| Compound | System | Functional | Remark | Electron barrier shift (positive for an increase in effective work function) [eV] |
|---|---|---|---|---|
| extra F atom at an interstitial site in a stack of monoclinic HfO2(010) between TiN(001) electrodes | distance to the outermost electrode plane 2.0 Å, interface 1, sheet density 9.4×10¹³ cm⁻² | HSE06 hybrid DFT | one site in one model; the defect moves or rebonds away from this site; includes another atom's leaving its site; includes a wider rearrangement of the stack; only its sign was checked against measurements | 0.38 |